Calculated properties

corundum (Al$_{2}$O$_{3}$), O$_{\mathrm{i}}$–Hf$_{\mathrm{Al}}$ complex, charge state 0, total spin 1/2, approximate point group C1; HSE06 (remark: this charge is never the stable one); total spin population on the Al atoms -0.02 electrons; total spin population on the Hf atoms 0.02 electrons; total spin population on the O atoms 1.00 electrons
AlN, Ca$_{\mathrm{Al}}$–C$_{\mathrm{N}}$ complex, spin-1/2 defect with charge -1 in a roughly C_3v configuration; r2SCAN on HSE06 geometries; total spin population on the Al atoms 0.04 electrons; total spin population on the C atoms 0.71 electrons; total spin population on the Ca atoms 0.09 electrons; total spin population on the N atoms 0.17 electrons